Computed values

Crystal; Space group; Functional; Remark; Result
CrK4O4(1 0 -1) slab; P-1; DFT (r2SCAN); -; "adsorption energy of OH by r2SCAN -1.54 eV; adsorption energy of OOH by r2SCAN 1.62 eV; adsorption energy of OH less that of OOH by r2SCAN -3.157 eV"
MnCu4Te4(1 1 2) slab; I-42m; DFT (r2SCAN); -; "adsorption energy of OH by r2SCAN 0.74 eV; adsorption energy of OOH by r2SCAN 4.04 eV; adsorption energy of OH less that of OOH by r2SCAN -3.305 eV"
Sc6S5; C2/m; DFT (r2SCAN); −1.56 eV on another face; adsorption energy of OH by r2SCAN -1.93 eV
Cu3Sr2(0 1 0) slab; Cmcm; DFT (r2SCAN); -; "adsorption energy of OH by r2SCAN -1.79 eV; adsorption energy of Cl by r2SCAN -2.82 eV; adsorption energy of Cl less that of OH by r2SCAN -1.027 eV"